First-principles data

r²SCAN+rVV10 run on clean W(110), reaction Si2Cl6 → Si2Cl5* + Cl*, surface cell area 1.13 nm² finished: Cl–Si separation at the saddle point for the bond that breaks = 2.09 Å, minimum possible magnitude of the transition state's imaginary frequency = 132 cm^-1
r²SCAN+rVV10 run on amorphous SiO₂ bearing 1.4 free OH groups per nm², ligand transfer O* + SOCl2 → O-SOCl* + Cl*, which hands Cl to a top Si atom (originally bonded to 4 O), 1.45 nm² supercell (remark: one patch of a glass that a learned potential made; the site is in a strained three-membered ring; the surface is metastable, as it has a lower form) finished: r(Cl-Si) at the TS, bond formed = 2.27 Å, r(S-O) at the TS, bond formed = 2.19 Å, interatomic S-Cl distance in the activated complex (bond cleaved by the reaction) = 2.32 Å, lower bound for the TS imaginary mode (magnitude) = 170 cm^-1